Crystal  Space group  Method  Remark  Mean first-shell distance ⟨R⟩ for the Zn site [angstrom]
VZnAs  C2  PBEsol  -  2.756
BaZnOSe  Pm  PBE  doubtful: the result may have an error that comes from the set-up or the analysis  2.169